Task: estimate the HSE06+SOC result for the Si₀.₇₅Ge₀.₁₅₆₂₅Sn₀.₀₉₃₇₅–Si heterointerface, pseudomorphic on Si(001).
Answer: electron barrier from the first layer into the second -0.0168 eV, hole barrier from the first layer into the second 0.543 eV, calculated first layer's gap 0.597 eV and calculated second layer's gap 1.12 eV

Task: estimate the r2SCAN+rVV10 with HSE06 band edges result for F-43m HoNiSb(110) on F-43m GaAs(110) (remark: 4f levels left out).
Answer: valence offset (film less substrate) 0.259 eV and conduction offset (film less substrate) -0.633 eV

Q: What does r2SCAN+rVV10 give for YB₂(101̄1) deposited on TiB(001)?
A: The shortest distance across is 1.70 Å.

Task: estimate the r2SCAN result for a-HfO₂ covered by Ti₃Ir (remark: a learned potential made the glass; this method failed a lab check: effective work function on HfO₂).
Answer: effective work function 3.54 eV

Task: estimate the r2SCAN+rVV10 result for P21/m MoTe2(001) on P42/nmc ZrO2(101) (remark: this method failed a lab check: work of separation).
Answer: work of separation 0.481 J/m²

Q: What does r2SCAN give for Nb3Sc on amorphous Al2O3 (remark: a learned potential made the glass)?
A: The work function of the parted electrode is 3.18 eV and the unrelaxed work of separation is 3.71 J/m².

Q: What does r2SCAN+rVV10 with HSE06 band edges give for AgAlSe₂(101) deposited on Nb₂Se₉(001)?
A: The valence offset (film less substrate) is -0.263 eV and the conduction offset (film less substrate) is 0.561 eV.

Q: What does r2SCAN+rVV10 give for BP(100) deposited on CuInTe₂(001), coincidence cell 2?
A: The work of separation is 1.82 J/m², the shortest distance across is 2.21 Å and the interface dipole is 0.186 eV.